Computed values

- Pt2Mo-type VNi$_{2}$ (001) (Immm, no. 71), 3.8 Å film: GGA-PBEsol N(E) within ~0.2 eV of E$_{F}$ 2.038 states/eV per atom